First-principles data

alpha-Y2TiO5, neutral oxygen-site vacancy, O-rich by r²SCAN -> energy of formation 5.9 eV
triclinic Sr3Ga3N5 (space group P-1, No. 2), neutral gallium-site vacancy, Ga-rich by r²SCAN -> energy of formation 4.1 eV
monoclinic PbTi3O7 (space group P2_1/m, No. 11), neutral titanium-site vacancy, Ti-rich by r2SCAN+rVV10 -> energy of formation 12.4 eV
ScAg2Sn (space group P4/mmm), neutral Sn vacancy, Sn-rich by r²SCAN -> energy of formation 2.0 eV